wurtzite AlN with Ca on 4.17% of the cation sites and V on 2.08% of the cation sites, stress-free, one quasi-random Al45Ca2VN48 cell, uniform polarization reversal through the layered hexagonal structure
functional: LDA
remark: not checked against measurements
energy barrier to polarisation reversal, ΔE_b: 169.8 meV per formula unit
reaction energy of polarization switching, E_final − E_initial, without dopant rearrangement: 0.8 meV per formula unit
P_sp (half the switching charge along c): 132.8 μC/cm2

Ce-alloyed polar Pca2₁ ZrO₂ with Ce on 6.25% of cation sites, (111) film at +2% biaxial strain, one quasi-random Zr30Ce2O64 cell, lowest unconstrained path found for polarization reversal in 32 formula units
functional: r²SCAN
remark: not checked against measurements
energy barrier to polarisation reversal, ΔE_b: 15.6 meV per formula unit

wurtzite AlN with 25% Er on the cation sublattice, stress-free, one quasi-random Al36Er12N48 cell, uniform polarization reversal through the layered hexagonal structure
functional: HSE06 on r2SCAN+rVV10 geometries
remark: not checked against measurements
energy barrier to polarisation reversal, ΔE_b: 225.4 meV per formula unit

wurtzite-type AlN with magnesium substituted on 16.7% and silicon on 16.7% of the cation sites, stress-free, one quasi-random Al32Mg8Si8N48 cell, uniform polarization reversal through the layered hexagonal structure
functional: r²SCAN
remark: not checked against measurements
energy barrier to polarisation reversal, ΔE_b: 253.5 meV per formula unit
reaction energy of polarization switching, E_final − E_initial, without dopant rearrangement: 1.1 meV per formula unit
P_sp (half the switching charge along c): 134.2 μC/cm2

polar orthorhombic (Pca2_1) Hf₀.₅Zr₀.₅O₂, Gd on 6.25% of cation sites, Ti on 3.12% of cation sites, compensating O vacancies on 1.56% of O sites, stress-free, one quasi-random Zr15Hf14Gd2TiO63 cell, uniform polarization reversal with the polar and spacer layers swapping roles
functional: HSE06 on r2SCAN+rVV10 geometries
remark: not checked against measurements
energy barrier to polarisation reversal, ΔE_b: 32.4 meV per formula unit

wurtzite GaN doped with O (6.25% of anion sites), charge-compensated by cation vacancies (2.08% of cation sites), stress-free, Ga47N45O3 cell, uniform polarization reversal through the layered hexagonal structure
functional: r2SCAN+rVV10
remark: not checked against measurements
energy barrier to polarisation reversal, ΔE_b: 450.5 meV per formula unit
reaction energy of polarization switching, E_final − E_initial, without dopant rearrangement: 0.0 meV per formula unit

wurtzite Al₀.₆₇Sc₀.₃₃N with 16.7% Ga on the cation sublattice, (0001) film at +3% biaxial strain, one quasi-random Al24Sc16Ga8N48 cell, uniform polarization reversal through the layered hexagonal structure
functional: r²SCAN
remark: not checked against measurements
energy barrier to polarisation reversal, ΔE_b: 116.7 meV per formula unit
reaction energy of polarization switching, E_final − E_initial, without dopant rearrangement: 2.8 meV per formula unit

polar orthorhombic (Pca21) HfO2 with Al on 6.25% of the cation sites and compensating vacancies on 1.56% of the O sites, (001) film at -1% biaxial strain, one quasi-random Hf30Al2O63 cell, uniform polarization reversal with the polar and spacer layers swapping roles
functional: HSE06 on r2SCAN+rVV10 geometries
remark: not checked against measurements
energy barrier to polarisation reversal, ΔE_b: 57.2 meV per formula unit

Ti-alloyed polar Pca2₁ HfO₂ with Ti on 6.25% of cation sites, (111) film at +2% biaxial strain, one quasi-random Hf30Ti2O64 cell, lowest unconstrained path found for polarization reversal in 32 formula units
functional: r2SCAN+rVV10
remark: not checked against measurements
energy barrier to polarisation reversal, ΔE_b: 38.8 meV per formula unit

polar orthorhombic (Pca21) ZrO2 with Ba on 3.12% of the cation sites and compensating vacancies on 1.56% of the O sites, (001) film at +1% biaxial strain, one quasi-random Zr31BaO63 cell, lowest unconstrained path found for polarization reversal in 32 formula units
functional: HSE06 on r2SCAN+rVV10 geometries
remark: not checked against measurements
energy barrier to polarisation reversal, ΔE_b: 21.0 meV per formula unit

wurtzite AlN with 50% Sc on the cation sublattice, (0001) film at -1% biaxial strain, one quasi-random Al24Sc24N48 cell, uniform polarization reversal through the layered hexagonal structure
functional: r2SCAN+rVV10
remark: not checked against measurements
energy barrier to polarisation reversal, ΔE_b: 123.6 meV per formula unit
reaction energy of polarization switching, E_final − E_initial, without dopant rearrangement: 2.4 meV per formula unit

polar orthorhombic (Pca21) Hf₀.₅Zr₀.₅O₂ with Sc on 6.25% of the cation sites and compensating vacancies on 1.56% of the O sites, stress-free, one quasi-random Hf15Zr15Sc2O63 cell, uniform polarization reversal with oxygen crossing the cation planes, through Pbcm
functional: GGA-PBEsol
remark: not checked against measurements
energy barrier to polarisation reversal, ΔE_b: 150.2 meV per formula unit
reaction energy of polarization switching, E_final − E_initial, without dopant rearrangement: 2.3 meV per formula unit
P_sp (half the switching charge along c): 66.6 μC/cm2

HfO₂ (Pca2₁), (101) film at 0% biaxial strain, lowest unconstrained path found for polarization reversal in 32 formula units
functional: LDA
remark: not checked against measurements
energy barrier to polarisation reversal, ΔE_b: 59.8 meV per formula unit

polar orthorhombic (Pca21) HfO₂ with Sc on 12.5% of the cation sites and compensating vacancies on 3.12% of the O sites, stress-free, one quasi-random Hf28Sc4O62 cell, uniform polarization reversal with the polar and spacer layers swapping roles
functional: LDA
remark: not checked against measurements
energy barrier to polarisation reversal, ΔE_b: 58.2 meV per formula unit
reaction energy of polarization switching, E_final − E_initial, without dopant rearrangement: 31.4 meV per formula unit
P_sp (half the switching charge along c): 47.4 μC/cm2

wurtzite AlN with 33.3% Lu on the cation sublattice, stress-free, one quasi-random Al32Lu16N48 cell, lowest unconstrained path found for polarization reversal in 48 formula units
functional: LDA
remark: not checked against measurements
energy barrier to polarisation reversal, ΔE_b: 53.6 meV per formula unit

polar orthorhombic (Pca21) Hf₀.₅Zr₀.₅O₂ with Gd on 6.25% of the cation sites and compensating vacancies on 1.56% of the O sites, (001) film at +3% biaxial strain, one quasi-random Hf15Zr15Gd2O63 cell, uniform polarization reversal with oxygen crossing the cation planes, through Pbcm
functional: r2SCAN+rVV10
remark: not checked against measurements
energy barrier to polarisation reversal, ΔE_b: 154.7 meV per formula unit
reaction energy of polarization switching, E_final − E_initial, without dopant rearrangement: 6.2 meV per formula unit
P_sp (half the switching charge along c): 71.7 μC/cm2

polar orthorhombic HfO₂ with both Si substitution (3.12% of cation sites) and uncompensated O-site vacancies (1.56% of O sites), stress-free, one quasi-random Hf31SiO63 cell, uniform polarization reversal with the polar and spacer layers swapping roles
functional: r2SCAN+rVV10
remark: not checked against measurements; another path to the same state is lower
energy barrier to polarisation reversal, ΔE_b: 91.7 meV per formula unit

Ti-alloyed polar Pca2₁ ZrO₂ with Ti on 6.25% of cation sites, (111) film at -2% biaxial strain, one quasi-random Zr30Ti2O64 cell, uniform polarization reversal with oxygen crossing the cation planes, through Pbcm
functional: r2SCAN+rVV10
remark: not checked against measurements
energy barrier to polarisation reversal, ΔE_b: 98.8 meV per formula unit
reaction energy of polarization switching, E_final − E_initial, without dopant rearrangement: -3.8 meV per formula unit
P_sp (half the switching charge along c): 65.2 μC/cm2
P_s along the film normal: 38.9 μC/cm2

polar orthorhombic (Pca21) ZrO₂ with Gd on 3.12% of the cation sites and Nb on 3.12% of the cation sites, stress-free, one quasi-random Zr30GdNbO64 cell, uniform polarization reversal through the tetragonal structure
functional: LDA
remark: not checked against measurements
energy barrier to polarisation reversal, ΔE_b: 34.7 meV per formula unit
reaction energy of polarization switching, E_final − E_initial, without dopant rearrangement: -2.2 meV per formula unit
P_sp (half the switching charge along c): 56.2 μC/cm2

polar orthorhombic (Pca21) ZrO₂ with Al on 6.25% of the cation sites and F on 3.12% of the anion sites, stress-free, one quasi-random Zr30Al2O62F2 cell, uniform polarization reversal through the tetragonal structure
functional: LDA
remark: not checked against measurements
energy barrier to polarisation reversal, ΔE_b: 41.8 meV per formula unit
reaction energy of polarization switching, E_final − E_initial, without dopant rearrangement: 24.6 meV per formula unit
P_sp (half the switching charge along c): 48.7 μC/cm2

wurtzite GaN with 41.7% Gd on the cation sublattice, stress-free, one quasi-random Ga28Gd20N48 cell, uniform polarization reversal through the layered hexagonal structure
functional: GGA-PBEsol
remark: not checked against measurements
energy barrier to polarisation reversal, ΔE_b: 186.3 meV per formula unit
reaction energy of polarization switching, E_final − E_initial, without dopant rearrangement: -8.5 meV per formula unit

wurtzite AlN with 8.33% Ga on the cation sublattice, stress-free, one quasi-random Al44Ga4N48 cell, uniform polarization reversal through the layered hexagonal structure
functional: HSE06 on r2SCAN+rVV10 geometries
remark: not checked against measurements
energy barrier to polarisation reversal, ΔE_b: 254.6 meV per formula unit

wurtzite AlN with 16.7% Gd on the cation sublattice, (0001) film at 0% biaxial strain, one quasi-random Al40Gd8N48 cell, uniform polarization reversal through the layered hexagonal structure
functional: LDA
remark: not checked against measurements
energy barrier to polarisation reversal, ΔE_b: 399.2 meV per formula unit
reaction energy of polarization switching, E_final − E_initial, without dopant rearrangement: 6.8 meV per formula unit

wurtzite GaN with 41.7% Sc on the cation sublattice, (0001) film at -2% biaxial strain, one quasi-random Ga28Sc20N48 cell, lowest unconstrained path found for polarization reversal in 48 formula units
functional: GGA-PBEsol
remark: not checked against measurements
energy barrier to polarisation reversal, ΔE_b: 71.8 meV per formula unit

polar orthorhombic (Pca21) Hf0.5Zr0.5O2 with Mg on 3.12% of the cation sites and compensating vacancies on 1.56% of the O sites, (111) film at +2% biaxial strain, one quasi-random Zr16Hf15MgO63 cell, lowest unconstrained path found for polarization reversal in 32 formula units
functional: HSE06 on r2SCAN+rVV10 geometries
remark: not checked against measurements; the saddle is unconfirmed
energy barrier to polarisation reversal, ΔE_b: 22.8 meV per formula unit

polar orthorhombic (Pca21) ZrO₂ with Cr on 6.25% of the cation sites and compensating vacancies on 1.56% of the O sites, stress-free, one quasi-random Zr30Cr2O63 cell, uniform polarization reversal with the polar and spacer layers swapping roles
functional: HSE06 on r2SCAN+rVV10 geometries
remark: not checked against measurements
energy barrier to polarisation reversal, ΔE_b: 33.1 meV per formula unit

w-AlN:La with La at 8.33% of cation sites, located in every other (0001) cation plane, stress-free, Al44La4N48 cell, lowest unconstrained path found for polarization reversal in 48 formula units
functional: r2SCAN+rVV10
remark: not checked against measurements
energy barrier to polarisation reversal, ΔE_b: 75.6 meV per formula unit

wurtzite AlN with 41.7% Y on the cation sublattice, stress-free, one quasi-random Al28Y20N48 cell, lowest unconstrained path found for polarization reversal in 48 formula units
functional: r²SCAN
remark: not checked against measurements
energy barrier to polarisation reversal, ΔE_b: 28.8 meV per formula unit

wz-GaN with Si and compensating vacancies on 12.5% and 4.17% of the cation lattice sites, respectively, stress-free, one quasi-random Ga40Si6N48 cell, lowest unconstrained path found for polarization reversal in 48 formula units
functional: r²SCAN
remark: not checked against measurements
energy barrier to polarisation reversal, ΔE_b: 96.8 meV per formula unit

polar orthorhombic (Pca21) ZrO2 with Y on 6.25% of the cation sites, Si on 3.12% of the cation sites and compensating vacancies on 1.56% of the O sites, stress-free, one quasi-random Zr29Y2SiO63 cell, lowest unconstrained path found for polarization reversal in 32 formula units
functional: LDA
remark: not checked against measurements; its saddle is one of uniform reversal
energy barrier to polarisation reversal, ΔE_b: 32.8 meV per formula unit

Ce-alloyed polar Pca2₁ HfO₂ with Ce on 6.25% of cation sites, stress-free, one quasi-random Hf30Ce2O64 cell, uniform polarization reversal through the tetragonal structure
functional: GGA-PBEsol
remark: not checked against measurements
energy barrier to polarisation reversal, ΔE_b: 65.7 meV per formula unit
reaction energy of polarization switching, E_final − E_initial, without dopant rearrangement: 2.8 meV per formula unit
P_sp (half the switching charge along c): 51.8 μC/cm2

polar orthorhombic (Pca21) HfO₂ with Mg on 3.12% of the cation sites and compensating vacancies on 1.56% of the O sites, (111) film at 0% biaxial strain, one quasi-random Hf31MgO63 cell, uniform polarization reversal through the tetragonal structure
functional: r²SCAN
remark: not checked against measurements; the tetragonal structure is distorted
energy barrier to polarisation reversal, ΔE_b: 66.1 meV per formula unit
reaction energy of polarization switching, E_final − E_initial, without dopant rearrangement: 9.6 meV per formula unit
P_sp (half the switching charge along c): 48.2 μC/cm2